We ran r²SCAN on antipolar orthorhombic Pbca ZrO2 with cation fractions of 3.12% scandium and 3.12% vanadium (σ = 0, single SQS configuration, Zr30ScVO64) (remark: not checked against measurements) and found that its shortest axis of the pseudocubic unit cell is 5.033 angstrom, its intermediate-length cell edge in the pseudocubic setting is 5.090 angstrom and its pseudocubic long-axis length is 5.258 angstrom.
When interstitial H near the interface of amorphous SiO2 on monolayer MoS2 (5.1 Å into the amorphous SiO2 from interface 2, bonded to 1 O at charge +1, bonded to 1 Si at charge -1, Fermi level at the VBM of monolayer MoS2, against H2 molecules) is calculated with HSE06+D3(BJ) (remark: one site in one model; not checked against measurements), the defect formation energy E_f for q = 0 is 2.23 eV.
When the band of the Sn-O stretch of O bonded to Ga, In and Sn (mixed with the In-O stretch of O bonded to Ga, In and Sn; Ga-O stretch of O bonded to Ga, In and Sn; one mode per cell) at the reacting site after the step O-SnMe3* + H2O → O-SnMe2(OH)* + CH4 (earlier: SnMe4 binds at O-H and loses Me as CH4) on amorphous InGaZnO4 with 6.9 OH per nm² (1.2 nm² cell) is calculated with GGA-PBEsol (remark: not checked against measurements; one small patch, and a learned potential made the glass; another conformer than in r2SCAN+rVV10; the product may have lower forms), the infrared intensity I⊥ (per cell, field perpendicular to the surface plane) is 3.5 km/mol.
We ran DD-r²SCAN on Ge on Si's site next to N on Si's site in diamond cubic Si [Fd-3m] (net spin 1 μB at charge 0 and 0 μB at charge -1) and found that its E(-/0) - E_VBM is 0.87 eV and its E_CBM - E(-/0) is 0.28 eV.
We ran GGA-PBEsol on Mn at the Ru(0001)/Ti(0001) coincidence interface (one impurity atom per 1.01 nm², near-coincidence match of 16:13 surface cells, in-plane rotation 13.9°, misfit accommodated by straining the titanium 2.2% and 2.2%) (remark: the same calculation in r2SCAN missed its lab check; an idealized interface, with no sites tried inside the Ti; the conductor would break within itself first) and found that its Δ(2γ_int) per solute atom in the Rice-Wang model, solute on the Ru fracture surface (negative = embrittling) is -0.11 eV.
When the reaction Zn-O + H2 → Zn-H + H-O of one molecule with one Zn-O bond in ZnSnO3 glass (at one 1.88 Å bond selected for low product energy, attacked Zn coordinated by 4 O, leaving O by 3 Zn, Zn–O–Zn angles of 97° and 101° to the breaking bond) is calculated with r²SCAN+rVV10 (remark: this method missed its lab check on reaction energies; a learned potential made the glass; other bonds change too; the search is unsure in glasses with a metal; reducing the cations instead may be far more favourable; the molecule falls apart with no barrier), the ΔG_rxn (25 °C, each gas at 1 bar) is 0.75 eV, the ΔG_rxn (400 °C, each gas at 1 bar) is 1.24 eV and the ΔG_rxn (900 °C, each gas at 1 bar) is 1.90 eV.
When a shorted capacitor of wurtzite Al0.67Sc0.33N (0001) between Ti-ended TiN(111) electrodes (8 cation planes thick, ordered alloy with zigzag chains of the rarer cation, rock-salt TiN strained to fit the film, single domain, with Mg in place of all the outermost cations at its top interface) is calculated with RPBE on r²SCAN+rVV10 geometries (remark: not checked against measurements; the electrode is strained by up to 5.6%; an interface reacted), the average electron barrier of the two contacts, poled up minus poled down is -0.75 eV and the energy per unit area for upward polarization relative to downward is 0.55 J m⁻².
We ran DD-PBE0 on HSE06 geometries on the Sn_C-V_C associate in carbon (C) [Fd-3m, No. 227] (charge 0, spin 1, about D3d symmetry, nucleus: C with 4 C at 1.52 to 1.55 Å, 2.4 Å from the atom with the most spin, mean of 12 alike) and found that its isotropic ¹³C hyperfine coupling constant is 4.59 MHz, its b(¹³C) (where A∥ = a + 2b) is 1.18 MHz and its Voronoi spin population of the atom is 0.016 electrons.
We ran PBEsol ΔSCF on r²SCAN+rVV10 geometries on an F atom (bonded to Cl) of intact adsorbed ClF3 on bare MgO(100) (coverage 0.71 per nm²) (remark: its lab check passed, but had no case like this; at best metastable, as a reacted form is lower; less sure, as electrons probably drifted into a level that the hole pulls down) and found that its F 1s core-level binding energy (CLBE, from the surface's pre-adsorption vacuum level, aligned to one measured peak) is 688.53 eV.
We ran rev-vdW-DF2 on a bilayer of GaSe-type Ga2SSe (S-Ga-Ga-Se from the bottom) on GaSe in AbbA BaaB stacking (stacking order: bottom → top, anions: uppercase, in-plane lattices: strained to match) (remark: not checked against measurements) and found that its calculated bandgap is 1.41 eV.
We ran CCSD(T) with measured sublimation enthalpies and rev-vdW-DF2's formation energy of the solid on the reaction 5 Mo(CO)6(g) + Si3H8(g) → Mo5Si3(s) + 30 CO(g) + 4 H2(g) and found that its ΔHr at 298 K is 8.69 eV.
When the band of the N-H stretch of weakly hydrogen-bonded NH bonded to two Si (one mode per cell) at the reacting site before the step N-H* + Ru(EtCp)(dmpd) → N-Ru(EtCp)* + Hdmpd (dmpd = 2,4-dimethylpentadienyl) on β-phase Si3N4 (0001) surface with areal densities of 6.0 NH2/nm² and 6.0 NH/nm² (1.5 nm² per periodic cell) is calculated with r²SCAN+rVV10, the average interatomic distance in the bonds that stretch is 1.021 angstrom, the bond-parallel Cartesian force constant k∥ between the two bonded atoms is 38.1 eV/Å² and the d(H···N) is 2.24 angstrom.
When an O atom (bonded to 1 Ga and 2 Zn; 2.74 Å from the defect) at interstitial H (charge +1; as a hydroxyl; nearest metals Zn at 2.3 Å, Ga at 2.5 Å, Ga at 2.6 Å, Zn at 2.7 Å and Ga at 3.1 Å) in amorphous mixed oxide of indium, gallium and zinc in the atomic proportions 1:3:6 is calculated with r²SCAN (remark: not checked against measurements; a learned potential made the glass; without the cell's charged background, about 0.2 eV higher per unit of positive charge; with the core hole its sign may differ), the initial-state ΔBE(O 1s) vs. the O mean in the defect-free film is -0.11 eV and the change in the atom's initial-state O 1s binding energy on introducing the defect is 0.00 eV.
When interstitial Cr in monoclinic ZrO2 [P21/c] (with the pure elements as reservoirs) is calculated with HSE (remark: a lower state may be missing; a hybrid suits this metal reservoir poorly; not checked against measurements), the energy of defect formation with the Fermi level at the gap centre is 0.27 eV.
When an O atom (neighbours Zn at 1.96 Å (which has 4 O), Zn at 1.97 Å (4 O), Zn at 2.02 Å (4 O), In at 2.15 Å (3 O); 3.09 Å from the defect) at an O vacancy holding one H (charge -1; as H on metal; the missing O was bonded to 2 In and 2 Zn; nearest metals Zn at 1.8 Å, Zn at 2.0 Å, In at 2.3 Å, In at 2.7 Å and Zn at 3.4 Å) in amorphous ternary oxide containing indium and zinc in a mole ratio of 1 to 5 is calculated with LAK ΔSCF on r²SCAN geometries (remark: not checked against measurements; a learned potential made the glass; it may ionize in a larger cell; metals trap two of the electrons, and in HSE06 such forms are almost never as stable as charge +1; without the cell's charged background, about 0.2 eV higher per unit of positive charge), the O 1s core-level shift (CLS) from the mean O binding energy in the pristine film is -0.34 eV.
We ran detailed balance with unit sticking on rev-vdW-DF2 on Ru(chd)(CO)3 adsorbed on Ru/Si-terminated CsCl-type RuSi(110) (chd: 1,3-cyclohexadiene) (remark: this method missed its lab check on binding energies) and found that its log₁₀ of the desorption rate coefficient in s⁻¹ at 200 °C is 0.2, its log₁₀ of the desorption rate coefficient in s⁻¹ at 300 °C is 3.4 and its log₁₀ of the desorption rate coefficient in s⁻¹ at 400 °C is 5.7.